Simulation summary

Calculations on a N–N defect pair (NO–NO) in cubic scandium oxide (Ia-3) (charge +1, C2 symmetry, local vibrational mode: the only one, mainly a stretch of N-N) with r²SCAN (remark: its lab check passed, but had no case like this) yield a change in harmonic vibrational wavenumber upon ¹⁵N labeling of both ¹⁴N atoms in the defect of -37.2 cm-1.